Simulation summary

compound & space group & system & functional & remark & surface energy [J/m2] \\
\hline
Al₂Ge₂O₇ & C2/c, monoclinic & (110) slab & r2SCAN & - & 1.28 \\
Ti₂CoPd₅ & Cmcm, orthorhombic & (010) slab & PBEsol & - & 2.23 \\
LiMnO2 & I-42d & (100) surface & r2SCAN & perhaps lowered by a distortion & 0.45 \\
AgCuGa₂Se₄ & I4̄, tetragonal & (101) slab & r2SCAN & - & 0.38 \\
chalcopyrite zinc tin arsenide & - & (101) slab & r2SCAN+rVV10 & - & 0.80 \\
SrO2 & I4/m & (110) surface & r2SCAN & - & 0.33 \\
Zr₄CrCo₃As₄ & Pm, monoclinic & (101̄) slab & PBEsol & - & 1.84 \\
TiW4SiB2 & I4/mcm & (211) surface & r2SCAN & - & 3.06 \\
Sc₂MnNi₂Ga & P3̄m1, trigonal & (011̄1) slab & r2SCAN & - & 1.73 \\
NiTh₅N₄ & R3m, rhombohedral & (011̄8) slab, spin-unpolarized & r2SCAN & - & 1.06 \\
Nb₃Mn₃BeSi₂ & P6̄2m, hexagonal & (101̄0) slab & r2SCAN & - & 2.69 \\
Na₂Li₂AgCl₅ & Immm, orthorhombic & (011) slab & r2SCAN & - & 0.24 \\
SrGdMnFeO6 & P21 & (010) surface & r2SCAN+U & may be polar & 1.45 \\
SmGdCrNiSi4 & Pmmn & (102) surface & r2SCAN & - & 1.57 \\
MgZnTe2 & I-42d & (103) surface & r2SCAN & - & 0.46 \\
PtIn₃ & Immm, orthorhombic & (010) slab & r2SCAN & - & 0.77 \\